Simulation summary

We ran PBEsol on Al2CS (I-42d, #122) and found that its lowest optical phonon frequency at Γ (imaginary shown as negative) is 183.6 cm^-1, its mean electronic dielectric constant ε∞ is 6.695, its Tr(κL)/3 at 300 K is 54.76 W/(m K), its lattice contribution to the thermal conductivity normal to the c axis at 300 K is 54.30 W/(m K), its lattice contribution to the c-axis thermal conductivity at 300 K is 55.68 W/(m K) and its lattice thermal conductivity (κxx + κyy + κzz)/3 at 300 K with one isotope per element is 55.62 W/(m K).

When Ba2Rh (P6_3mc, #186) is calculated with PET-OMat-S (machine-learned potential), the lowest optical phonon frequency at Γ (imaginary shown as negative) is -25.05 cm^-1.

When Ni4SeTe3 (R3m, #160) is calculated with r2SCAN, the lowest optical phonon frequency at Γ (imaginary shown as negative) is 19.55 cm^-1.

We ran PBEsol on Hg2Zn3S3Te2 (R3m, #160) and found that its lowest optical phonon frequency at Γ (imaginary shown as negative) is 15.96 cm^-1.